LiNbO3-type MgTiO3 (R3c), -0.5% uniaxial strain along [0001] by HSE06+BSE => E_b^exc of the direct-exciton ground state 0.854 eV, first bright exciton energy E_X 4.481 eV, n(589 nm) with excitonic effects 2.300 [experiment: unstrained MgTiO3 (geikielite (hexagonal), R-3): refractive index = 2.19 (mean index)]
ordered Mg₁.₅Zn₀.₅Cu (Cmmm) by HSE06 (remark: doubtful: it includes the strain energy of another functional's geometry) => E_f -0.08 eV atom⁻¹
RbInO₂ (R-3m) by LDA (remark: doubtful) => hole effective mass m_h* harmonically averaged over directions 1.324 m_0
MgNi₅ (Cmmm) by r2SCAN => atomic volume 11.3 Å³ per atom
BaSrAu2P2 (Imm2) by PET-OMat-S (machine-learned potential) => lowest optical phonon frequency at Γ (imaginary shown as negative) 46.98 cm^-1
FeGa₂S₄ (iron thiogallate) (P-42m) by PBEsol (remark: not the ground state) => net spin moment 0.57 μB/atom
Zr₂HgI₂Br₂ (C2/m) by PBEsol (remark: without LO-TO splitting) => highest Γ-point phonon frequency 248 cm^-1
Ba₂MgSbO₆ (Fm-3m) by vdW-DF2 => Voigt-Reuss-Hill Poisson ratio ν_VRH 0.269, polycrystalline longitudinal elastic wave velocity v_l 5.574 km/s, polycrystalline transverse sound velocity 3.132 km/s, Debye temperature Θ_D from the average sound velocity 422.8 K
LaHfSbO₆ (P312) by vdW-DF-cx => atomic volume 14.6 Å³ per atom
La2W4Pb3SiC2 (I4mm) by HISS => DOS near E_F (about ±0.4 eV) 0.331 states/eV per atom
Ag₅In (P-62m) by HISS => computed band-gap energy 0.00 eV
MgZn₄Se₃Te₂ (R3m) by PBEsol+D3 (remark: doubtful: it includes the strain energy of another functional's geometry) => E_f -0.47 eV atom⁻¹